DFT results

crystal & system & theory & remark & result \\
\hline
interstitial O in a non-crystalline In-Ga-Zn mixed oxide (In:Ga:Zn = 3:1:2 by moles of metal) & at a site where it rests at charge 0 as a peroxide ion, with O bonded to Ga at 1.92 Å, Zn at 1.98 Å, and O bonded to Ga at 2.02 Å, Ga at 2.09 Å, Fermi level at the conduction band minimum, against ½O2 & HISS & a learned potential made the glass; not checked against measurements, and a related check on crystals missed; a single hole may be bound too weakly; one site in one model & energy required to form the defect in charge state -1 0.89 eV \\
CCH$_2$CH$_2$CO adsorbate on Ru(0001) & - & optB88-vdW//rev-vdW-DF2 & the same calculation in rev-vdW-DF2 missed its lab check & energy of formation from CH$_4$(g), H$_2$O(g) and H$_2$(g) 2.87 eV \\